Q: What does DFT-r2SCAN give for ScCoSn (Pnma)?
A: The average vacancy-set energy is 1.70 eV.

Task: estimate the DFT-r2SCAN result for Mn$_4$Fe$_3$Al (Immm).
Answer: average vacancy-set energy 1.81 eV

Task: estimate the DFT-r2SCAN result for DyPd5Ge (P4/mmm).
Answer: average vacancy-set energy 1.69 eV

Task: estimate the DFT-r2SCAN result for ordered Fe$_3$Sn$_{0.5}$Si$_{0.5}$ (P4/mmm).
Answer: average vacancy-set energy 0.84 eV

Q: What does DFT-r2SCAN give for Co$_{13}$Ni$_{16}$ (I$\bar{4}$3m)?
A: The average vacancy-set energy is 1.24 eV.

Task: estimate the DFT-r2SCAN result for FeBi$_2$ (I4/mcm).
Answer: average vacancy-set energy 0.33 eV

Task: estimate the DFT-r2SCAN result for Pd5Al6 (Immm).
Answer: average vacancy-set energy 0.80 eV

Task: estimate the r²SCAN+rVV10 result for C15 CaRh$_2$.
Answer: average vacancy-set energy 1.86 eV

Task: estimate the DFT-r2SCAN result for ScFe$_{10}$Si$_2$ (C2/m).
Answer: average vacancy-set energy 1.83 eV

Task: estimate the DFT-r2SCAN result for Pd$_8$Al (I4/mmm).
Answer: average vacancy-set energy 1.15 eV

Q: What does DFT-r2SCAN give for UCu5Al7 (Imm2)?
A: The average vacancy-set energy is 1.15 eV.

Task: estimate the DFT-r2SCAN result for Sc$_5$Co (C2/m).
Answer: average vacancy-set energy 1.70 eV

Task: estimate the r²SCAN+rVV10 result for rock salt NdBi.
Answer: average vacancy-set energy 2.93 eV

Task: estimate the DFT-r2SCAN result for MgCoNi (Amm2).
Answer: average vacancy-set energy 1.56 eV

Q: What does DFT-r2SCAN give for Sc$_3$Ni$_4$Ge$_4$ (Immm)?
A: The average vacancy-set energy is 1.67 eV.

Q: What does DFT-r2SCAN give for TaW (Cmmm)?
A: The average vacancy-set energy is 3.94 eV.

Task: estimate the DFT-r2SCAN result for Fe$_2$Al$_3$Si (Fd$\bar{3}$m).
Answer: average vacancy-set energy 0.85 eV

Task: estimate the DFT-r2SCAN result for Zr$_5$Al$_6$ (Cmmm).
Answer: average vacancy-set energy 2.04 eV

Q: What does DFT-r2SCAN give for Zr$_2$Si (I4/mcm)?
A: The average vacancy-set energy is 3.40 eV.

Task: estimate the DFT-r2SCAN result for Pt$_2$Ge$_5$ (C2/c).
Answer: average vacancy-set energy 0.05 eV

Q: What does DFT-r2SCAN give for Sr2Ga3Al (P-6m2)?
A: The average vacancy-set energy is 1.88 eV.

Q: What does DFT-r2SCAN give for Ir$_2$MnGa (Fm$\bar{3}$m)?
A: The average vacancy-set energy is 0.92 eV.

Task: estimate the DFT-r2SCAN result for Sr$_2$PtGa$_3$ (P$\bar{6}$m2).
Answer: average vacancy-set energy 1.39 eV

Task: estimate the DFT-r2SCAN result for NdU$_2$Ni$_9$ (R$\bar{3}$m).
Answer: average vacancy-set energy 0.78 eV